Simulation summary

Lu2LiO3H (Immm) / MACE-MPA-0 (machine-learned potential) / volume 9.9 Å³/atom
SnMnF6 (P-1) / SCAN+rVV10 (remark: not the ground state) / largest spin moment on one atom 4.622 μB
CdSn4S3Se2 (I4mm), keeping the Pb4CdS3Se2 lattice / HSE / calculated smallest direct gap 0.750 eV
Ti3Zn2Ga (P4/mmm), -0.75% biaxial strain in the (001) plane / PET-OMat-S (machine-learned potential) (remark: without LO-TO splitting) / top optical phonon 250 cm-1